Calculated properties

Within LAK on r2SCAN geometries, a Ga atom (bonded to 4 O; 3.40 Å from the defect) at interstitial H (charge -1; as H on metal; nearest metals Ga at 1.7 Å, In at 2.1 Å, Ga at 2.5 Å, Ga at 3.1 Å and Ga at 3.4 Å) in a-In-Ga-O (cation ratio In:Ga = 1:2) (remark: such values missed their lab check; a learned potential made the glass; usually not the lowest form at this charge) is found to have a gallium-71 quadrupolar coupling C_Q of 16.3 MHz.
Within r2SCAN with semicore states, a Ga atom (bonded to 4 O at 1.82 to 1.90 Å) (the higher in coupling of 2 such) in Ga2O3 with an amorphous structure (defect-free, quenched sample 8) (remark: such values missed their lab check; a learned potential made the glass) is found to have a gallium-71 quadrupolar coupling C_Q of 20.5 MHz.
Within r2SCAN with semicore states, a Ga atom (bonded to 4 O at 1.85 to 1.89 Å) in a-Ga-Zn-O (cation ratio Ga:Zn = 2:1) (defect-free, quenched sample 8) (remark: such values missed their lab check; a learned potential made the glass) is found to have a gallium-71 quadrupolar coupling C_Q of 14.3 MHz.
Within r²SCAN, a Ga atom (bonded to 4 O; 3.74 Å from the defect) at an O vacancy (charge 0; the missing O was bonded to 3 Ga; nearest metals Ga at 1.4 Å, Ga at 1.7 Å, Ga at 2.1 Å, Ga at 3.1 Å and Ga at 3.6 Å) in amorphous In-Ga oxide (In:Ga = 1:5) (remark: such values missed their lab check; a learned potential made the glass) is found to have a gallium-71 quadrupolar coupling C_Q of 28.9 MHz and an asymmetry parameter η of the electric field gradient tensor of 0.88.
A Ga atom (bonded to 5 O; 3.08 Å from the defect) at interstitial H (charge -1; as H on metal; nearest metals Ga at 1.6 Å, Zn at 2.7 Å, Ga at 3.1 Å, Ga at 3.2 Å and Zn at 3.3 Å) in amorphous multicomponent oxide with In, Ga and Zn cations in a mole ratio of 1:4:1 was studied in LAK on r2SCAN geometries (remark: such values missed their lab check; a learned potential made the glass; usually not the lowest form at this charge), where its gallium-71 quadrupolar coupling C_Q equals -15.4 MHz.
Within HSE06 on r2SCAN geometries, a Ga atom (bonded to 5 O; to 4 O without the defect; 1.77 Å from the defect) at an O vacancy (charge +2; the missing O was bonded to 3 Ga; nearest metals Ga at 1.8 Å, Ga at 2.0 Å, Ga at 2.4 Å, Ga at 3.2 Å and Ga at 3.2 Å) in amorphous Ga-Zn oxide (Ga:Zn = 5:1) (remark: such values missed their lab check; a learned potential made the glass) is found to have a gallium-71 quadrupolar coupling C_Q of -6.4 MHz.